PBEsol+D3 gives CaSr2SbCl3 in No. 123 a θD from the mean sound velocity of 256.3 K.